Simulation summary

compound, space group, system, functional, remark, result, expt.
CaIrRuGe2, I-4m2, -, GGA-PBEsol, -, elastic constant C33 184.4 GPa; elastic constant C44 53.74 GPa; Poisson's ratio (Hill average) 0.286; longitudinal speed of sound in a polycrystal 4.838 km/s; transverse speed of sound in a polycrystal 2.650 km/s; elastic Debye temperature 337.5 K, -
Sn2P2TeSe, "Imm2, No. 44", -, DFT-LDA, -, density of states within about 0.2 eV of the Fermi level 0.423 states/eV per atom, -
Sc3GaSi2, Immm, -, GGA-PBEsol, -, density of states within about 0.4 eV of the Fermi level 0.542 states/eV per atom; highest zone-centre vibration of the computed cell 341.4 cm⁻¹, -
intermetallic MgHfNi4, "F-43m, No. 216", -, r²SCAN, -, "density of states within about 0.2 eV of the Fermi level 0.669 states/eV per atom; Drude plasma energy (mean over directions) 3.403 eV; resistivity times mean free path, ρλ (mean over directions) 12.52 10⁻¹⁶ Ω m²", -
bismuth sulfide BiS2, "C2/m, No. 12", -, r²SCAN+D3(BJ), without LO-TO splitting, highest zone-center phonon frequency 498 cm⁻¹, -
strontium copper germanide SrCuGe, "I41md, No. 109", -, GGA-PBEsol, -, lowest optical phonon at the zone centre (negative if imaginary) 88.21 cm⁻¹, -
indium nickel antimonide InNiSb, "F-43m, No. 216", -, r²SCAN, -, formation energy -0.2 eV per atom, -
ZrPt3S8, P-3m1, -, rVV10, -, bulk modulus 45 GPa, -
Ge3C, "R3m, No. 160", -, PET-OMAD-S (machine-learned potential), -, volume 17 Å³ per atom, -
InGa2AsSb2, "Cm, No. 8", -, HSE, -, calculated band gap 0.3 eV, -
Rb2LaBiTeS3, "Pm, No. 6", -, PET-OMAD-S (machine-learned potential), -, shear modulus (Hill average) 16.60 GPa; Young's modulus (Hill average) 42.07 GPa; highest zone-centre vibration of the computed cell 216.0 cm⁻¹; energy of mixing from Rb2LaBiTe4 and Rb2LaBiS4 in the P2/m structure 4.108 meV/atom; Poisson's ratio (Hill average) 0.267; longitudinal speed of sound in a polycrystal 3.262 km/s, -
indium gallium arsenide In3Ga2As5, "I-4m2, No. 119", -, HSE, -, calculated smallest direct gap 0.571 eV, -
hafnium nickel silicide HfNiSi4, "R-3m, No. 166", -, r²SCAN+rVV10, -, volume 15 Å³ per atom, -
stannite-type Cu2ZnSiTe4, -, 1.5 GPa, HSE, -, lattice constant a 5.946 Å; lattice constant c 11.86 Å; density 5.788 g/cm³; mean distance to the nearest neighbour 2.550 Å; shortest distance from Si to its first shell of neighbours 2.527 Å; longest distance from Si to its first shell of neighbours 2.527 Å, "Cu2ZnSiTe4 (stannite, I-42m) at ambient pressure: density = 5.77 g/cm³ (300 K, X-ray); Cu2ZnSiTe4 (tetragonal, I-42m) at ambient pressure: a = 5.98, c = 11.78 Å"
SrNa2SiTe4, "I-42m, No. 121", -, r²SCAN, -, lowest optical phonon at the zone centre (negative if imaginary) 24.23 cm⁻¹, -
yttrium scandium gallium nitride YSc3Ga2N6, "P2/m, No. 10", -, HSE, -, mean distance from the Ga site to its 6 nearest neighbours 2.236 Å, -
MgZn3Se3Te, "P3m1, No. 156", -, WC, -, bulk modulus 56 GPa, -
Ba2SrO3, Cmcm, -, evGW0@PBEsol, -, calculated band gap 4.1 eV, -
Zn3Mg3Se5Te, P3m1, -, r²SCAN, -, hole mass (harmonic mean over directions) 0.493 m_e, -
intermetallic ScHfIr2, "Cmmm, No. 65", -, GGA-PBEsol, -, "density of states within about 0.2 eV of the Fermi level 0.459 states/eV per atom; mean Fermi velocity 5.768 10⁵ m/s; shear modulus (Hill average) 74.09 GPa; Young's modulus (Hill average) 198.1 GPa; Drude plasma energy (mean over directions) 5.553 eV; resistivity times mean free path, ρλ (mean over directions) 11.34 10⁻¹⁶ Ω m²", -
terbium ruthenium boride TbRu2B2, "I4/mmm, No. 139", -1.5% uniaxial deformation along [110], r²SCAN, without LO-TO splitting, highest zone-center phonon frequency 581 cm⁻¹, -
zirconium hafnium nickel germanide ZrHfNi2Ge4, "P4mm, No. 99", -, MACE-MPA-0 (machine-learned potential), -, shear modulus (Hill average) 70.94 GPa; Young's modulus (Hill average) 177.9 GPa; elastic constant C11 210.7 GPa; elastic constant C12 83.92 GPa; elastic constant C13 93.37 GPa; elastic constant C33 139.4 GPa, -
strontium gallium sulfide SrGa2S4, "I422, No. 97", -, PET-OMat-S (machine-learned potential), -, volume 24 Å³ per atom, -
intermetallic Ti3Al5, "P4/mmm, No. 123", -, GGA-PBEsol, -, resistivity from phonons at 300 K (in the basal plane) 32.90 μΩ cm; resistivity from phonons at 300 K (along c) 44.98 μΩ cm; electron-phonon coupling constant λ 0.522; electrons' mean free path at 300 K 4.370 nm, -
strontium gold bismuth oxide Sr2AuBiO6, "C2/m, No. 12", "(010) biaxial strain, ε = -0.8%", r²SCAN+D3(BJ)-ATM, -, mean electronic relative permittivity 4.960; long-wavelength refractive index (mean over directions) 2.227, -
Ga5AsSb4, "I-4m2, No. 119", -, r²SCAN, -, calculated smallest direct gap 0.332 eV, "GaAs0.2Sb0.8 (alloy, F-43m): band gap = 0.68 eV (polycrystal, 300 K, optical)"
zinc platinum silicide ZnPt2Si2, "C2/m, No. 12", -, HSE, -, lowest optical phonon at the zone centre (negative if imaginary) 63.24 cm⁻¹, -
lead magnesium sulfide Pb3MgS4, "Amm2, No. 38", -, GGA-PBEsol, doubtful, mean electronic relative permittivity 12.47; long-wavelength refractive index (mean over directions) 3.531, -
intermetallic Ta2PtGa3, "R-3m, No. 166", -, HISS, without LO-TO splitting, highest zone-center phonon frequency 356 cm⁻¹, -
Ga5PSb4, "Imm2, No. 44", -, HSE, -, calculated smallest direct gap 0.737 eV, -
intermetallic Ba2Cu3Al, "Cm, No. 8", -, PET-MAD-S 1.6 (machine-learned potential), -, formation energy -0.1 eV per atom, -
Na2CdZn3AlGaSe8, "P1, No. 1", -, AM05, -, calculated smallest direct gap 1.538 eV, -